initially bare Mo(110), after adsorbing 1.2 N per nm², 0.84 nm² cell by r2SCAN+rVV10 → broken backbonds per supercell 0.0
SiMe3(OMe) adsorbed on bare RuO2(110), coverage 0.85 per nm², intact by vdW-DF2 (remark: at best metastable, as a reacted form is lower in r2SCAN+rVV10) → shortest bond length between an O atom of the adsorbate and an Ru atom of the surface 2.29 angstrom
anatase TiO₂ (112) (bulk I41/amd, free-standing slab, 6 cation layers), at +2% biaxial strain, bare by r2SCAN+rVV10 (remark: not checked against measurements) → effective coordination number (ECoN) of cation layer 1, counted from the surface (average of the two surfaces) 4.1, effective coordination number (ECoN) of cation layer 2, counted from the surface (average of the two surfaces) 5.9, effective coordination number (ECoN) of cation layer 3, counted from the surface (average of the two surfaces) 5.9
neutral Ne atom interacting with a neutral Br atom in vacuum, lowest electronic state found, classical scattering by the repulsive part of the potential, Ne striking Br at rest, by laboratory energy by scalar-relativistic r2SCAN (remark: not checked against measurements) → S_n(E = 125 eV) 115 eV Å², S_n(E = 376 eV) 205 eV Å², S_n(E = 1253 eV) 334 eV Å², S_n(E = 3758 eV) 452 eV Å²